[r2SCAN on HSE06 geometries] B1 N1 (F-43m, cubic), complex formed by an oxygen atom occupying a nitrogen lattice site and a nitrogen vacancy, charge +1, spin 1/2, about Cs symmetry, nucleus: B with 4 N at 1.54 to 1.57 Å, 2.3 Å from the atom with the most spin, mean of 2 alike (remark: this charge is never the stable one): quadrupole coupling eQVzz/h of ¹¹B = 0.21 MHz, net spin on the atom (in its Voronoi cell) = 0.010 electrons
[HSE] In1 P1, complex formed by a boron atom occupying an indium lattice site and a hydrogen interstitial defect, charge 0, spin 1/2, about C3v symmetry, nucleus: B with 1 H at 1.27 Å and 3 P at 2.04 Å, part of the defect, 3.21 Å from the atom with the most spin (remark: this charge is never the stable one): quadrupole coupling eQVzz/h of ¹¹B = -0.91 MHz, field-gradient asymmetry η = 0.00, net spin on the atom (in its Voronoi cell) = 0.133 electrons, net s spin on the atom (in its PAW sphere) = 0.024 electrons, net p spin on the atom (in its PAW sphere) = 0.106 electrons